Calculated properties

PBEsol on HSE06 geometries gives a substitutional Pd dopant in diamond cubic Si (charge +1, spin 1/2, about C3v symmetry, nucleus: Si with 4 Si at 2.35 to 2.36 Å, 5.85 Å from the atom with the most spin, mean of 3 alike) (remark: the isotropic part lacks core polarization) an isotropic ²⁹Si hyperfine coupling a of -7.56 MHz and an axial ²⁹Si hyperfine coupling b (A∥ = a + 2b) of -1.69 MHz.